At the r²SCAN level, Rh2IrO6 (space group C2/m) shows a volume of 11.0 Å^3/atom.

At the HSE06 level, CsPtTlP2 (space group Cmcm) shows a calculated band gap of 1.04 eV.